| crystal | space group | system | theory | remark | result | experiment |
|---|---|---|---|---|---|---|
| Ta4NbMo5 | P4/mmm | - | r2SCAN+SOC | - | calculated electronic band gap 0.0 eV | - |
| MgPd5Zn2 | I4/mmm, #139 | - | vdW-DF-C09 | doubtful: it includes the strain energy of another functional's geometry | E_f -0.6 eV/atom | - |
| SrVP2O8 | C2/m, #12 | - | PBEsol | - | largest local magnetic moment (spin contribution) 0.830 μB | - |
| Ru2PtGa4 | I4/mmm, #139 | neutral He interstitial defect, 28-atom supercell, elemental reference states | MACE-MPA-0 (machine-learned potential) | - | energy of formation 0.4 eV | - |
| Mg2SnGe2O8 | C2/m, #12 | - | HSE06 | - | directional harmonic mean hole mass ⟨1/m_h*⟩⁻¹ 2.734 m_e | - |
| rhombohedral LaGaO3 | - | neutral La monovacancy, periodic cell with 30 atoms | r2SCAN0 | - | calculated width of the largest electronic gap close to E_F 2.906 eV; total magnetic moment per cell 3 μB; largest local magnetic moment (spin contribution) 0.728 μB | undoped LaGaO3 (orthorhombic perovskite, Pnma): band gap = 4.4 eV |
| Co2Al3 | I4/mmm, #139 | substitutional Cu impurity at the Co site, 1 in every 10 substituted | HSE06 | - | substitution energy 0.4 eV | - |
| MgLa2Y | C2/m, #12 | - | v2-sregTM | - | density of states within about 0.4 eV of the Fermi energy 1.269 states/eV per atom | - |